Simulation summary

| Crystal | Case | Theory | Remark | Peak cross-section of the O K-edge absorption (1st of 2 peaks) [Mb] | Peak cross-section of the O K-edge absorption (2nd of 2 peaks) [Mb] |
|---|---|---|---|---|---|
| InGaZnO₄ (amorphous, low density, 5.24 g/cm³) | O atom (neighbours Ga at 1.83 Å (which has 4 O), Ga at 1.89 Å (4 O), Zn at 1.94 Å (4 O)), defect-free, melt-quenched sample 4, broadened by 1 eV, energy scale aligned to the experimental peak of ZnO | r2SCAN with half a core hole | not checked against measurements; a learned potential made the glass | 1.29 | 1.12 |